First-principles data

Fe7Co (R-3m), (10-14) slab by r2SCAN → specific surface energy 2.55 J/m2
β-TaON by r2SCAN, with a whole hole → cross-section σ at the first nitrogen K-edge NEXAFS peak with a full 1s hole 1.012 Mb, position of the lowest-energy peak in the nitrogen K-edge X-ray absorption spectrum calculated with a full 1s core hole 399.05 eV, N K-edge energy at the first inflection point (full core hole) 397.0 eV, N K-edge XANES main peak position with a full core hole 401.1 eV
P2Te3 (R-3m) by r2SCAN+D4 → bulk modulus 35 GPa
Zr6NiSb2 (P-62m) by the Boltzmann equation for a metal (on r2SCAN's electron-phonon coupling, with PBEsol's spin-orbit correction) → r2SCAN electron mean free path at room temperature, including any spin-orbit correction 3.6 nm, ρph(300 K) from r2SCAN with any SOC correction 56.00 μΩ-cm, ρ(300 K) for 8 nm × 8 nm wire (r2SCAN, SOC-corrected where applicable) 28.0 μΩ-cm, Drude relaxation time at room temperature 9.2 fs, resistivity anisotropy ρ_max/ρ_min (r2SCAN, with any spin-orbit correction) 6.95, ρph(300 K) along the best-conducting direction (r2SCAN, SOC-corrected where applicable) 24.03 μΩ-cm
GeSeS (P2_1/c) by r2SCAN+D4 → shear modulus G 10 GPa, tensile modulus 24 GPa
ordered CuGa0.5Al0.5S2 (I-4) by r2SCAN's bands fitted to HSE06's (with spin-orbit coupling) → HSE06 band gap of the underlying bands, including spin–orbit coupling 2.60 eV
Ag2ZnSiS4 (Pc) by at 0 K, r2SCAN → max. clamped EO coefficient rij 2.86 pm/V, maximum ratio of clamped n³r to the dielectric constant in the field direction 4.81 pm/V, n³r^S in the optimum orientation 41.5 pm/V
SrCrReO6 (P312), temperature: 300, mass of: Re, mass: 52.0 by Boltzmann equation in r2SCAN, with Re's mass set to 52 (remark: without scattering by spins) → κL along b at room temperature (r2SCAN, phonon BTE, modified mass for one element) 5.85 W m-1 K-1, κL along c at room temperature (r2SCAN BTE, mass of one atomic species changed) 3.49 W m-1 K-1
Mg2MnNb2O8 (C2/c) by Boltzmann equation in r2SCAN+U (remark: without scattering by spins) → r2SCAN+U anisotropy ratio (max/min) of the lattice thermal conductivity at room temperature 1.53, r2SCAN+U phonon thermal conductivity at room temperature in the direction of poorest heat conduction 4.02 W m-1 K-1, r2SCAN+U BTE lattice thermal conductivity κ_lat at room temperature, averaged over x, y and z 4.83 W m-1 K-1
Y4CN (C2/m) by r2SCAN → current spin polarization P (majority minus minority) 0.00 %, minimum directional plasma frequency 1.52 eV, largest principal value of the plasma frequency tensor 3.22 eV, ρλ 23.1 10⁻¹⁶ Ω m², (ρλ)_min (best transport axis) 17.2 10⁻¹⁶ Ω m², resistivity–mean free path product along the least favorable axis 72.9 10⁻¹⁶ Ω m²
RbScP4O12 (C2/c) by r2SCAN+rVV10 → atomic volume 12.2 Å^3/atom
TiW7 (P4/mmm), (0 0 1) slab by r2SCAN → specific surface energy 4.02 J/m2